Computed values

Lutetium substituting for sodium (next to 4 Hg and 4 Na) in HgNa₃ in No. 139 (1-in-24 replacement) was studied in SevenNet-0 (machine-learned potential), where its substitution energy equals 0.7 eV.